{"formula": "CH₂CCHC adsorbed on the Ru (0001) facet", "xc": "optB88-vdW//rev-vdW-DF2", "remark": "the same calculation in rev-vdW-DF2 missed its lab check", "energy of formation from CH₄(g) and H₂(g) [eV]": 3.48}
{"formula": "amorphous SiO2 with 4.1 OH per nm²", "case": "loss peak (mostly the O-H stretch of weakly hydrogen-bonded OH bonded to Si; the higher in wavenumber of 2 such) in the infrared difference spectrum (after less before, reacting groups only, field normal to the surface, 20 cm-1 line width) of the step O-H* + O-MoCl4* → (O)2MoCl3* + HCl (earlier: MoCl5 binds at O-H and loses Cl as HCl), 1.5 nm² cell", "xc": "r2SCAN+rVV10", "remark": "such values missed their lab check in r2SCAN+rVV10; one small patch, and a learned potential made the glass; the product may have lower forms", "vibrational frequency in the harmonic approximation [1/cm]": 3745}
{"formula": "antiparallel bilayer of GaSe-type AlS on H-MoTe2 in AbA AccA stacking", "case": "sites lettered from the bottom, anions in capitals, strained to a common lattice", "xc": "optB86b-vdW", "remark": "not checked against measurements", "potential step (top vacuum minus bottom vacuum) [mV]": 18.3}
{"formula": "C₂H₅* → CH₃CH* + H* step on the Al-terminated γ-TiAl(110) slab", "xc": "r2SCAN+rVV10//rev-vdW-DF2", "remark": "not checked against measurements; the slab's lower magnetic state isn't used", "ΔEr (each adsorbed species calculated separately) [eV]": -0.65}
{"formula": "gaseous WO(OH)2⁻", "case": "doublet, anion of: dihydroxooxotungsten", "xc": "ωB97X-D3(BJ)", "energy of zero-point vibrations [eV]": 0.761, "lowest vibrational frequency in the harmonic approximation [1/cm]": 157, "maximum harmonic wavenumber ν̃_max [1/cm]": 3785}
{"formula": "gas-phase reaction Ta(NMe2)5 + SiH4 → TaH(NMe2)4 + SiH3(NMe2)", "xc": "ωB97M(2)//PBE0-D3(BJ)", "remark": "not checked against measurements", "reaction enthalpy at 298 K [kJ mol⁻¹]": 25.8}
{"formula": "isolated neutral Fe–W atom pair", "case": "lowest electronic state found, spin-unrestricted", "xc": "scalar-relativistic r2SCAN", "expectation value of the S² operator with the atoms 0.3 Å apart": 6.03, "expectation value of the S² operator with the atoms 0.35 Å apart": 6.01, "expectation value of the S² operator with the atoms 0.4 Å apart": 6.03, "expectation value of the S² operator with the atoms 0.45 Å apart": 6.01, "expectation value of the S² operator with the atoms 0.5 Å apart": 6.01, "expectation value of the S² operator with the atoms 0.6 Å apart": 6.01}
{"formula": "amorphous ternary oxide containing gallium and zinc in a mole ratio of 1 to 1", "case": "Ga atom (neighbours O at 1.83, 1.83, 1.84 and 1.88 Å; nearest metal Zn at 2.95 Å; 4.49 Å from the defect) at an O vacancy (charge +1; the missing O was bonded to 2 Ga and 1 Zn; nearest metals Zn at 1.5 Å, Ga at 1.8 Å, Ga at 3.0 Å, Ga at 3.1 Å and Ga at 3.3 Å)", "xc": "LAK on r2SCAN geometries", "remark": "a learned potential made the glass; this form is never the stable one in HSE06", "s-orbital spin population in the atom's PAW sphere [electrons]": 0.003, "atomic p spin population (PAW sphere) [electrons]": 0.003, "net spin of d character in the atom's projector augmented-wave sphere [electrons]": 0.002}
{"formula": "the reaction AlI* + H* → Al* + HI* on Al/Ni-terminated NiAl(110)", "xc": "harmonic transition-state theory on optB88-vdW//rev-vdW-DF2", "remark": "the same calculation in rev-vdW-DF2 missed its lab check on barriers; only an estimate, as no saddle converged", "log10 of the forward rate constant in s⁻¹ at 200 °C, per site at unit coverages": -8.8, "log10 of the forward rate constant in s⁻¹ at 300 °C, per site at unit coverages": -4.8, "log10 of the forward rate constant in s⁻¹ at 400 °C, per site at unit coverages": -2.0, "log10 of the reverse rate coefficient in s⁻¹ per surface site at 300 °C, for unit coverages of the reacting species": 10.9}
{"formula": "freestanding ZrO₂ membrane with (1̄01) faces and 8 cation layers, derived from the monoclinic P21/c polymorph", "case": "at -1.5% biaxial strain, bare", "xc": "one-shot HSE06 on r2SCAN+rVV10 orbitals and geometries", "remark": "this method missed its lab check; the k-mesh can miss a band edge", "ionisation energy from the bulk band edge (mean of both faces) [eV]": 7.51}
{"formula": "nickel monosilicide (NiSi)", "sg": "Pnma, No. 62", "case": "MnP-type structure, axes b < a < c, in compression along [001], other stresses relaxed", "xc": "r²SCAN", "E_strain at 10% compressive strain [meV per atom]": 50.7}
{"formula": "a-InGaZnO (In:Ga:Zn = 1:4:1)", "case": "H atom (neighbours Ga at 1.56 Å (which has 3 O); nearest O at 2.76 and 2.77 Å) at an O vacancy holding two H (charge +2; as one H on metal and a hydroxyl; the missing O was bonded to 3 Ga; nearest metals Ga at 1.8 Å, Ga at 2.4 Å, Ga at 2.8 Å, Ga at 2.9 Å and Ga at 3.1 Å)", "xc": "LAK on r2SCAN geometries", "remark": "such values missed their lab check, which had only other elements; a learned potential made the glass", "NQCC C_Q for ²H [MHz]": 0.079, "electric field gradient asymmetry parameter": 0.06}
{"formula": "calcium- and silicon-codoped wurtzite GaN, with 12.5% and 12.5% of cation sites occupied, respectively", "case": "stress-free, one quasi-random Ga36Ca6Si6N48 cell, lowest unconstrained path found for polarization reversal in 48 formula units", "xc": "r2SCAN+rVV10", "saddle-point volume per cation site [Å3]": 23.77, "c/a ratio at the saddle point": 1.620, "calculated band gap Eg (at the transition state) [eV]": 1.75}
{"formula": "amorphous phase of InGaZnO₄ (3 K/ps quench)", "case": "O atom (bonded to 2 Ga and 2 Zn; 3.76 Å from the defect) at an O vacancy (charge +2; the missing O was bonded to 2 In and 1 Ga; nearest metals In at 2.5 Å, In at 2.6 Å, Ga at 2.6 Å, Ga at 3.2 Å and Zn at 3.2 Å)", "xc": "r²SCAN", "remark": "such values missed their lab check; a learned potential made the glass", "¹⁷O quadrupolar coupling constant C_Q [MHz]": 3.57, "electric field gradient asymmetry parameter": 0.45}
{"formula": "2H-molybdenum disulfide", "sg": "P6₃/mmc, No. 194", "case": "Si_S, in the growth that favours it most, with chemical potentials relative to the elements of -0.59 eV for Si and -1.33 eV for S", "xc": "r2SCAN+rVV10 with HSE06 band edges", "remark": "the defect may not keep this charge in a larger cell; not checked against measurements", "formation energy at the VBM for charge state +1 [eV]": 3.33}
{"formula": "V_O defect in the interface region of a-SiO₂ on a-InGaZnO₄, interface model 2", "case": "0.5 Å into the amorphous InGaZnO4 from interface 1", "xc": "HSE", "remark": "one site in one model; shallow levels aren't counted; includes a wider rearrangement of the stack; a lower structure may be missing", "stable charge q between the valence and conduction band edges of a-InGaZnO₄ [e]": 2}
{"formula": "fragmentation of surface-bound SiH₃SiH into surface-bound SiH₃ and SiH on the Si-terminated (021) plane of C49-type TiSi₂ (a shortest, b longest)", "xc": "rev-vdW-DF2", "remark": "not checked against measurements", "ΔEr (each adsorbed species calculated separately) [eV]": -0.62}
{"formula": "bulk crystalline CuCl₂", "sg": "C2/m", "case": "etch reaction CuCl2(s) + 2 Hhfac(g) → Cu(hfac)2(g) + 2 HCl(g)", "xc": "rev-vdW-DF2//r2SCAN+rVV10", "remark": "only r2SCAN+rVV10 has a lab check's verdict", "total reaction energy per atom removed [eV]": 1.25}
{"formula": "Cu", "sg": "Fm-3m", "case": "jump of one solute In atom into a neighboring Cu vacancy, 2.53 Å jump with fractional vector 0, 0.5, 0.5", "xc": "PBEsol + a wind-force scattering model", "remark": "the same calculation in r2SCAN missed its lab check", "wind effective charge–resistivity product K for current along the hop direction (negative if the atom is pushed with the electrons) [μΩ cm]": -96}
{"formula": "ferroelectric lithium niobate", "case": "Y_Nb", "xc": "DD-RSH-CAM", "Y–O nearest-neighbour bond length for charge +4 [angstrom]": 2.08, "displacement of Y from the lattice site in charge state +4 [angstrom]": 0.34, "Y–O nearest-neighbour bond length for charge +2 [angstrom]": 2.09, "displacement of Y from the lattice site in charge state +2 [angstrom]": 0.26, "Y–O nearest-neighbour bond length for charge -2 [angstrom]": 2.15, "displacement of Y from the lattice site in charge state -2 [angstrom]": 0.05}
{"formula": "4H-silicon carbide", "case": "Nᵢ, net spin 0 μB at charge +1 and 1 μB at charge 0", "xc": "DD-r2SCAN", "remark": "such values missed their lab check", "reorganization energy in charge state +1, from the optimized geometry of charge state 0 [eV]": 0.45, "S (q = +1, from the q = 0 geometry)": 5.6, "1D effective phonon energy ħΩ, charge +1, +1/0 CCD [meV]": 73, "reorganization energy in charge state 0, from the optimized geometry of charge state +1 [eV]": 0.49, "S (q = 0, from the q = +1 geometry)": 5.8, "1D effective phonon energy ħΩ, charge 0, +1/0 CCD [meV]": 78}
{"formula": "first transition state (TS1) along the pathway by which HBr breaks the Ti–O bond of Ti(OH)₃-OTi(OH)₃ (a cluster representing TiO₂) in water", "case": "3 further explicit waters, etchant at 1 mol/L, its parts already together, a path on which the metal first binds the new group; at this point: Ti-Br forms and H transfer", "xc": "B3LYP-D4/C-PCM", "Ti-O bond distance (bond to the leaving group) [angstrom]": 1.927, "modulus of the imaginary frequency ωi [1/cm]": 429, "forming Ti–Br bond distance [angstrom]": 2.984, "angle θ between the incipient bond and the bond to the leaving group (LG) [deg]": 84}
{"formula": "gaseous SnHI2", "case": "name: hydridodiiodotin", "xc": "binary-encounter-Bethe (BEB) theory on Hartree-Fock orbitals with an ωB97M-V threshold", "remark": "not checked against measurements", "electron-impact total ionization cross section (TICS) at 10 eV [Å²]": 0.282, "electron-impact total ionization cross section (TICS) at 12 eV [Å²]": 1.74, "electron-impact total ionization cross section (TICS) at 15 eV [Å²]": 4.82, "electron-impact total ionization cross section (TICS) at 20 eV [Å²]": 8.75, "electron-impact total ionization cross section (TICS) at 30 eV [Å²]": 12.9, "electron-impact total ionization cross section (TICS) at 50 eV [Å²]": 15.0}
{"formula": "gas-phase ion-pair formation e⁻ + AsH2(OEt) → AsH2⁻ + OEt⁺ (rearranged) + e⁻", "xc": "ωB97M-V//ωB97X-D3(BJ)", "remark": "not checked against measurements", "0 K thermochemical threshold energy [eV]": 7.85}